{"compound": "non-crystalline In–Ga–Zn oxide with [In]:[Ga]:[Zn] = 1:4:1", "system": "Zn atom (bonded to 4 O at 1.90 to 1.99 Å), defect-free, quenched sample 7", "method": "LAK on r2SCAN geometries", "remark": "such values missed their lab check; a learned potential made the glass", "QCC C_Q for Zn-67 [MHz]": -16.6}